## Ga2AlN2As [Imm2]
AM05 results
average DOS within approximately ±0.2 eV of the Fermi level: 0.066 states/eV per atom

## HfSnSe2Te2 [P-3m1], -1.2% uniaxial strain along [0001]
DFT (r2SCAN) results
average DOS within approximately ±0.2 eV of the Fermi level: 0.134 states/eV per atom

## CrB-type NbB, -0.8% biaxial strain in the (001) plane
OFR2 results
average DOS within approximately ±0.2 eV of the Fermi level: 0.228 states/eV per atom
avg. Fermi velocity vF: 6.004 10⁵ m/s
total energy per atom referenced to zero strain: 2.862 meV per atom
avg. in-plane stress (+ = tension): -4.917 GPa

## NiAg5 [Cmmm], -0.75% biaxial strain in the (001) plane
DFT (r2SCAN) results
average DOS within approximately ±0.2 eV of the Fermi level: 0.361 states/eV per atom
total energy per atom referenced to zero strain: 0.491 meV per atom
avg. in-plane stress (+ = tension): -0.656 GPa

## W3Ir [Pm-3n]
TPSS results
average DOS within approximately ±0.2 eV of the Fermi level: 0.954 states/eV per atom

## CuAl4Si [R-3m], on the lattice of PtAl4Si
DFT (LDA) results
average DOS within approximately ±0.2 eV of the Fermi level: 0.320 states/eV per atom

## ZnSnBi2 [I-42d]
DFT (r2SCAN) results
average DOS within approximately ±0.2 eV of the Fermi level: 0.056 states/eV per atom

## V2MoCr [Fm-3m], +0.75% uniaxial strain along [110]
HISS results
average DOS within approximately ±0.2 eV of the Fermi level: 0.646 states/eV per atom
avg. Fermi velocity vF: 6.278 10⁵ m/s
total energy per atom referenced to zero strain: 15.11 meV per atom
uniaxial stress (tension positive): -4.849 GPa

## Zr3S4Te2 [P3m1], -1% biaxial strain in the (0001) plane
DFT (LDA) results
average DOS within approximately ±0.2 eV of the Fermi level: 0.279 states/eV per atom

## Zr3SSeTe4 [P3m1], -2% biaxial strain in the (0001) plane
DFT (PBEsol) results
average DOS within approximately ±0.2 eV of the Fermi level: 0.269 states/eV per atom

## MgTiCuZn [F-43m], +3% biaxial strain in the (110) plane
OFR2 results
average DOS within approximately ±0.2 eV of the Fermi level: 0.534 states/eV per atom
avg. Fermi velocity vF: 4.125 10⁵ m/s

## MgNbCu4 [F-43m], on the lattice of MgZrCu4
DFT (r2SCAN) results
average DOS within approximately ±0.2 eV of the Fermi level: 0.779 states/eV per atom
Drude ħω_p (rms average over x, y and z): 3.292 eV
(ρλ)_avg over directions: 14.01 10⁻¹⁶ Ω m²